DFT results

When the (010) surface of Sc4AlInN6 [Pmmn] (4.7 Å film) is calculated with PET-MAD-S 1.6 (machine-learned potential), the surface energy is 3.22 J/m2.

When the B20 GaPt(001) surface (9.9 Å film) is calculated with DFT (r2SCAN), the surface energy is 1.15 J/m2.

We ran DFT (r2SCAN) on the 2H-AlN(10-10) surface (10.8 Å film) (remark: doubtful: it includes the strain energy of another functional's geometry) and found that its surface energy is 2.38 J/m2.

We ran DFT-PBE on the NbTaO5(010) surface [#8] (7.7 Å film) and found that its surface energy is 0.60 J/m2.

We ran optB88-vdW on the (110) surface of β-brass (CuZn) [Pm-3m] (12.3 Å film) and found that its surface energy is 1.61 J/m2.

When the ordered NiGe0.5Si0.5(100) surface [#31] (8.4 Å film) is calculated with SevenNet-0 (machine-learned potential), the surface energy is 1.27 J/m2.

When the wurtzite InN(11-20) surface [#186] (3.5 Å film) is calculated with PBE+D4 (remark: doubtful: it includes the strain energy of another functional's geometry), the surface energy is 1.49 J/m2.

We ran PET-MAD-S 1.6 (machine-learned potential) on the TiS2(110) surface [#122] (5.7 Å film) and found that its surface energy is 0.01 J/m2.

When the Cu2AgNi(110) surface [#99] (3.8 Å film) is calculated with DFT (r2SCAN), the surface energy is 1.57 J/m2.

We ran SevenNet-0 (machine-learned potential) on the (100) surface of C54 TiGe2 [Fddd] (6.2 Å film) and found that its surface energy is 1.02 J/m2.

We ran PW91 on the phenacite-type Ge3N4(0001) surface (6.2 Å film) (remark: doubtful: it includes the strain energy of another functional's geometry) and found that its surface energy is 1.83 J/m2.

We ran WC on the Sn8AuPt(100) surface [#21] (6.4 Å film) (remark: doubtful: it includes the strain energy of another functional's geometry) and found that its surface energy is 0.62 J/m2.

When the (110) surface of NaH [Fm-3m] (3.4 Å film) is calculated with revPBE, the surface energy is 0.33 J/m2.

We ran PET-OMat-S (machine-learned potential) on the ordered Ga0.6Al0.4P0.4As0.6(100) surface [#44] (6.0 Å film) and found that its surface energy is 0.72 J/m2.

We ran DFT (LDA) on the chalcopyrite SnMgAs2(110) surface [#122] (8.6 Å film) (remark: doubtful: it includes the strain energy of another functional's geometry) and found that its surface energy is 0.71 J/m2.

We ran PET-OMAD-S (machine-learned potential) on the (100) surface of Mg4CdS5 [I-4m2] (8.1 Å film) and found that its surface energy is 0.56 J/m2.